DFT results

compound & symmetry & case & theory & remark & result \\
\hline
In₃Ga₂N₄As & I4̄m2 & - & r2SCAN & - & DOS within ~0.2 eV of E_F 0.110 states/eV per atom \\
Cu₃In₂Bi & Amm2 & - & r2SCAN & - & DOS within ~0.2 eV of E_F 0.333 states/eV per atom \\
FeCo₄Cu₃ & Pmmm & biaxially strained by +1% in the (100) plane & r2SCAN & - & DOS within ~0.2 eV of E_F 0.514 states/eV per atom; spin polarization near E_F -58.12 %; maximum site-projected spin moment 3.105 Bohr magnetons \\
Ta₂Si (ditantalum silicide) & I4/mcm & +0.8% axial strain in the [100] direction & HSE06 & - & DOS within ~0.2 eV of E_F 0.381 states/eV per atom; E_strain 0.615 meV/atom; axial stress under uniaxial loading (tensile positive) 1.831 GPa \\
Y2W & I4/mmm & at 2 GPa & HSE06 & - & DOS within ~0.2 eV of E_F 1.242 states/eV per atom; mean Fermi velocity ⟨v_F⟩ 3.744 10⁵ m/s \\
LaCuGe & P6̄m2 & - & PBEsol+SOC & - & DOS within ~0.2 eV of E_F 0.645 states/eV per atom \\
MnCr₅ & Cmmm & lattice fixed to that of MoCr₅ & PBEsol & - & DOS within ~0.2 eV of E_F 1.103 states/eV per atom \\
D022 TiAl3 & I4/mmm & - & TM & - & DOS within ~0.2 eV of E_F 0.431 states/eV per atom; mean Fermi velocity ⟨v_F⟩ 4.755 10⁵ m/s \\
GdZn2Ge2 & I4/mmm & - & PBEsol & - & DOS within ~0.2 eV of E_F 0.383 states/eV per atom; spin polarization near E_F -20.04 %; maximum site-projected spin moment 6.742 Bohr magnetons \\
TiWS3Se & R3m & - & rVV10 & - & DOS within ~0.2 eV of E_F 0.427 states/eV per atom; shear modulus (VRH average) 28.22 GPa; VRH Young's modulus 71.73 GPa; elastic stiffness c11 172.2 GPa; elastic stiffness c12 52.08 GPa; elastic stiffness c13 14.65 GPa \\
CsCl-type PdAl & - & biaxially strained by +0.8% in the (001) plane & HSE06 & - & DOS within ~0.2 eV of E_F 0.259 states/eV per atom; mean Fermi velocity ⟨v_F⟩ 12.73 10⁵ m/s \\
NbSnS₄ & P2/m & lattice fixed to that of NbPtS₄ & optB88-vdW & - & DOS within ~0.2 eV of E_F 0.473 states/eV per atom \\
RhCuAl₄ & C2/m & - & PBEsol & - & DOS within ~0.2 eV of E_F 0.294 states/eV per atom \\
ordered Ba₀.₅Sr₀.₅MgIn₃ & C222 & -4.5% (001) biaxial strain, out-of-plane dimension fixed & r²SCAN+SOC & - & DOS within ~0.2 eV of E_F 0.276 states/eV per atom \\
WSnS₂Se₂ & P3̄m1 & - & rev-vdW-DF2+SOC & - & DOS within ~0.2 eV of E_F 0.263 states/eV per atom \\
Hf4TiMo & Amm2 & at 8 GPa & r2SCAN & - & DOS within ~0.2 eV of E_F 1.059 states/eV per atom \\
Fe₃Co₅ & Pmm2 & lattice fixed to that of Ir₃Co₅ & r2SCAN & doubtful: a control may not isolate what it is meant to, or may not be quite as described & DOS within ~0.2 eV of E_F 0.775 states/eV per atom; spin polarization near E_F -66.16 %; maximum site-projected spin moment 2.961 Bohr magnetons \\
CoNi₄ & I4/m & shear strain of +3% between the [110] and [001] directions & HISS & - & DOS within ~0.2 eV of E_F 0.252 states/eV per atom; spin polarization near E_F -22.02 %; maximum site-projected spin moment 2.229 Bohr magnetons \\
LuScMn₄C₄ & F222 & - & PBEsol & - & DOS within ~0.2 eV of E_F 0.729 states/eV per atom \\
Pt₃Ag₇ & C2/m & +1.5% (001) biaxial strain, out-of-plane dimension fixed & PBEsol & - & DOS within ~0.2 eV of E_F 0.388 states/eV per atom; E_strain 7.562 meV/atom; average in-plane stress (tensile positive) 4.798 GPa \\
Ru₂PtNiN & P4/mmm & pressure: 10 GPa & HSE06 & - & DOS within ~0.2 eV of E_F 0.611 states/eV per atom; shear modulus (VRH average) 124.3 GPa; VRH Young's modulus 332.7 GPa; elastic stiffness c11 619.1 GPa; elastic stiffness c12 223.4 GPa; elastic stiffness c13 238.7 GPa \\
Br (bromine) & I4/mmm & - & r²SCAN+D3(BJ) & - & DOS within ~0.2 eV of E_F 0.413 states/eV per atom; mean Fermi velocity ⟨v_F⟩ 13.24 10⁵ m/s \\
WC₂ & R3̄m & lattice fixed to that of WB₂ & optB86b-vdW & - & DOS within ~0.2 eV of E_F 0.339 states/eV per atom; mean Fermi velocity ⟨v_F⟩ 7.417 10⁵ m/s \\
6R-tantalum diselenide & R3m & pressure: 1.5 GPa & HSE06+D3(BJ) & - & DOS within ~0.2 eV of E_F 0.424 states/eV per atom \\